Mg3Ir2O9 (space group R-3c) by r²SCAN -> crystallographic density D_x 5.97 g/cm³, decomposition energy ΔE_d (compound minus competing phases) 551 meV atom⁻¹, cohesive energy (E_coh) 4.38 eV/atom
tetragonal barium tin tetrafluoride (BaSnF₄) (space group P4/nmm), (001) surface by r2SCAN+rVV10 -> surface energy 0.16 J/m^2
orthorhombic La₄P₃S (space group Cmmm) by r2SCAN+rVV10 -> formation energy per atom -2.03 eV/atom
GeSi7 (space group P-43m), (100) surface by r²SCAN (remark: on (100), nearest to Si) -> energy barrier for dissociating gaseous H₂ on the surface (r²SCAN) 0.061 eV, E_TS for H₂ dissociation in r2SCAN 0.06 eV
Ruddlesden-Popper Ba₂ZrO₄, H at an interstitial site by r²SCAN -> binding energy of a single interstitial H atom -1.82 eV, ΔV_rel(H_i) 6.8 Å^3, change in total magnetization of the cell upon insertion of one H atom 1 μ_B
DyMg2Cu9 (space group P63/mmc), (10-12) surface by r²SCAN -> surface energy 1.53 J/m^2
triclinic La₈Sc₇GaO₂₄ (space group P-1), (201) surface by r²SCAN -> ionization energy 6.00 eV
cubic Sc₆Mg₂C (space group Fm-3m) by GGA-PBEsol -> computed energy band gap 0.00 eV
monoclinic K₃GdF₆ (space group P2₁/c) by r²SCAN (remark: the magnetic order is undecided) -> highest magnetic moment on any atom 6.84 μ_B, μ_0M 0.43 T
aragonite-type lanthanum orthoborate, neutral vacancy on the O sublattice by HSE -> vacancy-induced Δμ_tot 0.00 μ_B
Pd13B2 (space group P-1), (103) surface by r²SCAN -> adsorption energy of intact H₂O (r²SCAN) -0.57 eV
Hf4BN2 (space group R-3m) by r²SCAN -> bulk modulus B_0 201 GPa